Simulation summary

## W6Si3C2N (space group P2), +0.5% biaxial strain in the (001) plane
LDA results
calculated E_gap: 0.00 eV